Simulation summary

compound; system; theory; remark; ¹⁷O quadrupole coupling C_Q (eQV_zz/h) [MHz]
non-crystalline In-Zn oxide of metal composition In:Zn = 1:2; "O atom (bonded to 1 In and 3 Zn; 3.06 Å from the defect) at an O vacancy (charge +2; the missing O was bonded to 2 In and 2 Zn; nearest metals Zn at 2.3 Å, Zn at 2.3 Å, In at 2.7 Å, In at 3.0 Å and Zn at 3.0 Å)"; HSE06 on r²SCAN geometries; "such values missed their lab check; a learned potential made the glass"; -1.42